Simulation summary

CoNiGeSi(110) surface in Pmm2, 6.7 Å thick film
functional: DFT (PBEsol)
γ<sub>surf</sub>: 1.26 J/m^2

Sc2CuGeN4 in P-6m2, (11-20) surface, 6.8 Å film
functional: PET-OMAD-S (machine-learned potential)
γ<sub>surf</sub>: 0.77 J/m^2

Bi2Te3 in R-3m
functional: PBE+D3(BJ)
length of lattice vector a: 4.387 angstrom
c lattice constant: 30.26 angstrom
expt.: a = 4.385, c = 30.483 Å (tellurobismuthite)

ordered Ga<sub>0.5</sub>Al<sub>0.5</sub>As in P3m1, lead at the gallium position (Pb<sub>Ga</sub>) (site 2 of 3), 1-in-9 replacement
functional: PET-OMat-S (machine-learned potential)
substitutional energy: 1.48 eV